First-principles data

[PBEsol] MnFeNi6 (P4/mmm), +3.6% biaxial strain in the (110) plane: perpendicular strain ε⊥ along the (110) normal = -1.953 %
[PBEsol] Ba3Mo2O7 (I4/mmm), -3% biaxial strain in the (110) plane: perpendicular strain ε⊥ along the (110) normal = 2.425 %
[PBEsol] HfZr2NbO8 (P-4m2), +3% biaxial strain in the (110) plane: perpendicular strain ε⊥ along the (110) normal = -1.494 %
[PBEsol] RbPb2I5 (I4/mcm), +0.75% biaxial strain in the (110) plane: perpendicular strain ε⊥ along the (110) normal = -0.321 %
[PBEsol] Mn2Co2N (P4/mmm), -1% biaxial strain in the (110) plane: perpendicular strain ε⊥ along the (110) normal = 0.756 %
[PBEsol] Co3Ni3PdZn (P4mm), -0.5% biaxial strain in the (110) plane: perpendicular strain ε⊥ along the (110) normal = 0.610 %
[PBEsol] Pb2ZrSnO6 (P4mm), -0.5% biaxial strain in the (110) plane: perpendicular strain ε⊥ along the (110) normal = 0.397 %
[PBEsol] MnCoAl2 (P4/mmm), +1.2% biaxial strain in the (110) plane: perpendicular strain ε⊥ along the (110) normal = -1.107 %
[PBEsol] Ba2FeNbO6 (P4/mmm), +1.6% biaxial strain in the (110) plane: perpendicular strain ε⊥ along the (110) normal = -0.899 %
[PBEsol] SrLaGaO4 (I4mm), +1.5% biaxial strain in the (110) plane: perpendicular strain ε⊥ along the (110) normal = -1.197 %
[PBEsol] Sr2TiNbO6 (P4/mmm), -1.6% biaxial strain in the (110) plane: perpendicular strain ε⊥ along the (110) normal = 1.236 %
[PBEsol] Sr2HfTiO6 (P4/mmm), +3% biaxial strain in the (110) plane: perpendicular strain ε⊥ along the (110) normal = -1.363 %